Calculated properties

Li2SnMoO6 in R3; DFT (PBEsol); volume: 10.5 Å³/atom